Calculated properties

Formula	Space group	Case	Theory	Remark	Result
Cu	Fm-3m, cubic	cleavage fracture on a (100) plane decorated with Ta_Cu substitutional defects, 3.92 Ta per nm² or 1 per 4 primitive cells of the plane, neutral cell, cut between atomic planes 1.79 Å apart	RPBE on rescaled r2SCAN geometries	not checked against measurements	relaxed cleavage energy (sum over both faces) 2.94 J m⁻²
amorphous In2O3	-	O atom (bonded to 4 In at 2.10 to 2.30 Å) (the higher in coupling of 2 such), defect-free, quenched sample 5	r2SCAN	such values missed their lab check; a learned potential made the glass	C_Q(¹⁷O) -1.69 MHz; electric field gradient asymmetry parameter 0.65